Ge diffusion along the symmetrical [1-10] tilt boundary (Σ = 3, (111) boundary plane) in face-centred cubic Cu by PBEsol (remark: the same calculation in r2SCAN missed its lab check) → E_seg relative to the most stable bulk Cu site (negative = bound) -0.01 eV